Simulation summary

With r2SCAN+U, we obtain for CaCoTeO6 (C2) a maximum phonon frequency of 733 cm-1, a maximum ω_LO(Γ) of 728 cm-1, a phonon band centre of 407 cm-1, an equivalent Debye temperature for the first phonon frequency moment of 780 K, a maximum phonon gap width Δω_max of 87 cm-1 and a phonon zero-point energy E_ZP of 75.6 meV/atom.
With r2SCAN+U, we obtain for BaVAs2O8 (P21/c) a maximum phonon frequency of 1048 cm-1, a phonon band centre of 394 cm-1, an equivalent Debye temperature for the first phonon frequency moment of 755 K, a maximum phonon gap width Δω_max of 136 cm-1, a phonon zero-point energy E_ZP of 73.2 meV/atom and a specific heat c_v at 298 K of 0.468 J/(g K).
With r²SCAN, we obtain for Ca6SeS5 (C2/m, #12) a maximum phonon frequency of 339 cm-1, a maximum ω_LO(Γ) of 339 cm-1, a phonon band centre of 192 cm-1, an equivalent Debye temperature for the first phonon frequency moment of 369 K, a maximum phonon gap width Δω_max of 0 cm-1 and a phonon zero-point energy E_ZP of 35.8 meV/atom.
With r²SCAN, we obtain for ordered Mg0.125Zn0.875Se (F-43m, #216) a maximum phonon frequency of 322 cm-1, a maximum ω_LO(Γ) of 320 cm-1, a phonon band centre of 159 cm-1, an equivalent Debye temperature for the first phonon frequency moment of 305 K, a maximum phonon gap width Δω_max of 65 cm-1 and a phonon zero-point energy E_ZP of 29.5 meV/atom.
Calculations on CuRbO (I4/mmm, #139) with r²SCAN yield a maximum phonon frequency of 635 cm-1, a maximum ω_LO(Γ) of 635 cm-1, a phonon band centre of 219 cm-1, an equivalent Debye temperature for the first phonon frequency moment of 421 K, a maximum phonon gap width Δω_max of 228 cm-1 and a phonon zero-point energy E_ZP of 40.8 meV/atom.
Calculations on PdAsS (P213) with r²SCAN yield a maximum phonon frequency of 341 cm-1, a phonon band centre of 192 cm-1, an equivalent Debye temperature for the first phonon frequency moment of 368 K, a maximum phonon gap width Δω_max of 52 cm-1, a phonon zero-point energy E_ZP of 35.7 meV/atom and a specific heat c_v at 298 K of 0.324 J/(g K).
With r²SCAN, we obtain for ordered Mg0.5Hg0.5S (P-4m2, #115) a maximum phonon frequency of 382 cm-1, a maximum ω_LO(Γ) of 382 cm-1, a phonon band centre of 196 cm-1, an equivalent Debye temperature for the first phonon frequency moment of 377 K, a maximum phonon gap width Δω_max of 21 cm-1 and a phonon zero-point energy E_ZP of 36.5 meV/atom.
With r²SCAN, we obtain for Nb4CrS8 (P63/mmc, #194) a maximum phonon frequency of 408 cm-1, a phonon band centre of 268 cm-1, an equivalent Debye temperature for the first phonon frequency moment of 514 K, a maximum phonon gap width Δω_max of 21 cm-1, a phonon zero-point energy E_ZP of 49.8 meV/atom and a specific heat c_v at 298 K of 0.411 J/(g K).